CuMgInTe3 (Cc) by hybrid DFT (HSE06) -> calculated direct gap Eg^dir 1.43 eV, calculated fundamental gap including spin–orbit effects 1.23 eV, ρ_calc 5.12 g cm⁻³, signed distance to the hull of all other phases (positive above) 21 meV per atom
tetragonal CuIn2PS2 (I-4m2) by hybrid DFT (HSE06) -> calculated direct gap Eg^dir 0.98 eV
HgInPSe (R3m) by hybrid DFT (HSE06) -> calculated direct gap Eg^dir 0.60 eV
monoclinic Ag2IrF6 (C2/m) by hybrid DFT (HSE06) -> calculated direct gap Eg^dir 1.85 eV
monoclinic Sr2Ti6O11N2 (Cm) by r2SCANh -> calculated direct gap Eg^dir 2.97 eV, calculated fundamental gap including spin–orbit effects 2.97 eV, ρ_calc 4.28 g cm⁻³, signed distance to the hull of all other phases (positive above) 36 meV per atom
tetragonal CuIn2AsTe2 (I-4m2) by hybrid DFT (HSE06) -> calculated direct gap Eg^dir 0.57 eV
trigonal SrZrTeO6 (P312) by hybrid DFT (HSE06) -> calculated direct gap Eg^dir 4.62 eV, calculated fundamental gap including spin–orbit effects 4.55 eV
Bi2Si2O7 (C2/m) by hybrid DFT (HSE06) -> calculated direct gap Eg^dir 3.56 eV, ρ_calc 6.35 g cm⁻³, signed distance to the hull of all other phases (positive above) 60 meV per atom
tetragonal BaSm2PtO5 (P4/mbm) by hybrid DFT (HSE06) (remark: 4f levels left out) -> calculated direct gap Eg^dir 4.02 eV, calculated fundamental gap including spin–orbit effects 3.75 eV
monoclinic BaCuSiTe3 (Pc) by hybrid DFT (HSE06) -> calculated direct gap Eg^dir 2.27 eV
orthorhombic K8As2Te (Immm) by hybrid DFT (HSE06) -> calculated direct gap Eg^dir 1.15 eV
chalcopyrite MgGeP2 by r2SCANh -> calculated direct gap Eg^dir 2.18 eV, calculated fundamental gap including spin–orbit effects 2.18 eV, ρ_calc 3.01 g cm⁻³, signed distance to the hull of all other phases (positive above) 3 meV per atom [observed: MgGeP2 (sphalerite, F-43m): band gap 2.0 eV, density 2.92 g/cm³ (298 K, X-ray)]